{"formula": "CHCCHCC adsorbed on Al/Co-terminated CoAl(110) precovered with 14.3 Al per nm²", "case": "0.91 nm² cell", "xc": "rev-vdW-DF2", "remark": "the surface itself rearranges", "shortest bond from adsorbate C to surface Al [Å]": 1.99, "longest C-C bond length within the adsorbate [Å]": 1.43, "longest C-H bond length within the adsorbate [Å]": 1.11}